monoclinic Sr2V3O9 (Cc) / r²SCAN+U, with HSE06's ε∞ / static dielectric constant κ: 13